First-principles data

Crystal; Symmetry; System; Theory; Work function [eV]
(100)-oriented AlGa4Au3La2 surface; P-4m2; outermost layer LaAu2Ga2, subsurface LaAuGa2Al; r2SCAN; 4.0
Hf2RhAl3; R-3m; (01-12) surface, ending in Hf over RhAl; r2SCAN; 3.5
(001)-oriented IrSrGe3 surface; I4mm; outermost layer a half layer of Ge, subsurface 2 Ge; r2SCAN; 4.7
(100)-oriented AgTiZr2 surface; P4/mmm; outermost layer 2 Zr, subsurface TiAg; r2SCAN; 3.3
(102)-oriented ThP2 surface; Pnma; outermost layer a half layer of P, subsurface P; r2SCAN; 4.8
Sc3Ge7; Cmmm; (010) surface, ending in 2 Ge over ScGe; r2SCAN; 4.5
(0001)-oriented CdHgTeS surface; R3m; outermost layer a half layer of Hg, subsurface S; r2SCAN+rVV10; 5.5
(010)-oriented Ta5Si surface; Cmmm; outermost layer 2 Ta, subsurface 2 Ta; r2SCAN; 4.9
(100)-oriented WHfSi surface; Pnma; outermost layer Si, subsurface W; r2SCAN; 4.7
(100)-oriented Ga2Ti6O surface; Fm-3m; outermost layer Ti2Ga2, subsurface Ti4O; r2SCAN; 3.7
Ba2LaB18; P4/mmm; (100) surface, ending in 3 B over 12 B; r2SCAN; 3.5
TiV3O8; Cm; (001) surface, ending in O over O, VO and V; r2SCAN; 4.9
(100)-oriented Cu2CoSc8 surface; C2/m; outermost layer Sc, subsurface Cu; r2SCAN; 3.3
(101)-oriented CoMnLaGe2 surface; I-4m2; outermost layer La, subsurface Co; r2SCAN; 2.0
iridarsenite (IrAs2); -; (001) surface, outermost layer As, subsurface As and Ir; r2SCAN; 4.8
(110)-oriented WTi3 surface; Fm-3m; outermost layer WTi3, subsurface WTi3; r2SCAN; 4.2
(100)-oriented NiMn3N antiperovskite surface; -; outermost layer MnNi, subsurface Mn2N; r2SCAN; 4.3
(0001)-oriented EuCsS2 surface; R-3m; outermost layer a half layer of Cs, subsurface S; r2SCAN+rVV10; 1.8
(111)-oriented Pt7Mn surface; Fm-3m; outermost layer MnPt3, subsurface 4 Pt; r2SCAN; 5.3
LaIr3Ge2; P6/mmm; (10-10) surface, ending in half a plane of Ir over Ge; r2SCAN; 4.9
(021)-oriented NiCuS2 surface; Cmc21; outermost layer S, subsurface Cu; r2SCAN; 5.8
(10-10)-oriented Mn2Er surface; P63/mmc; outermost layer Er2Mn, subsurface Mn; r2SCAN; 3.5
(100)-oriented Ti2NiS4 surface; C2/m; outermost layer Ni, subsurface 2 S; r2SCAN; 4.1
(100)-oriented Ga2AuTi surface; P4/mmm; outermost layer AuGa, subsurface TiGa; r2SCAN; 4.5
(100)-oriented MgYb2Si2 surface; P4/mbm; outermost layer Si, subsurface Yb; r2SCAN; 3.7
(100)-oriented Co3Mn5 surface; Cmmm; outermost layer Mn2Co2, subsurface Mn3Co; r2SCAN; 4.4
(10-10)-oriented GaPdHf surface; P-62c; outermost layer a half layer of Ga, subsurface 2 Pd; r2SCAN; 4.5
(0001)-oriented Ni3La surface; R-3m; outermost layer Ni, subsurface La; r2SCAN; 3.2
(01-12)-oriented Pd3Sr2Ge surface; R-3m; outermost layer Sr, subsurface 2 Pd; r2SCAN; 2.3
(100)-oriented Ga5Y3 surface; Pnma; outermost layer Ga, subsurface Ga and 2 Y; r2SCAN; 3.6
(010)-oriented Ga3Co5 surface; Cmmm; outermost layer Co2Ga2, subsurface Co3Ga; r2SCAN; 4.6
Ti3B2; P4/mbm; (001) surface, ending in TiB2 over 2 Ti; r2SCAN; 3.3